First-principles data

Formula & Space group & System & Functional & Result \\
\hline
Cd0.25Mn0.75Se & F-43m & random alloy & r2SCAN+rVV10 & cell volume per atom 25.5 Å^3/atom \\
GaAl2Sb3 & Cc & antimony on the aluminum site (Sb_Al), Wyck. 4a, frac. coords. 0.0 0.42 1.0 & HSE06 & (2+/+) level relative to the valence band maximum 0.58 eV; (2+/+) level's depth below the conduction band minimum 1.01 eV; (+/0) level relative to the valence band maximum 0.92 eV; (+/0) level's depth below the conduction band minimum 0.67 eV; (0/-) level relative to the valence band maximum 1.56 eV; (0/-) level's depth below the conduction band minimum 0.02 eV \\